Calculated properties

| Compound | System | Method | Remark | Quadrupole coupling C_Q of ⁶⁷Zn [MHz] |
|---|---|---|---|---|
| a-InGaZnO₄ | Zn atom (bonded to 4 O; 3.41 Å from the defect) at an O vacancy holding two H (charge 0; as two H on metals; the missing O was bonded to 2 In, 1 Ga and 1 Zn; nearest metals Ga at 2.1 Å, In at 2.2 Å, Zn at 2.3 Å, In at 2.5 Å and Zn at 3.2 Å) | LAK on r²SCAN geometries | such values missed their lab check; a learned potential made the glass; the sign means little, as η is near 1 | -22.7 |